DFT-HSE06 gives Al1 Bi1 Te1 Zn1 (space group P3m1, #156) a calculated minimum vertical gap between the valence and conduction bands of 1.05 eV.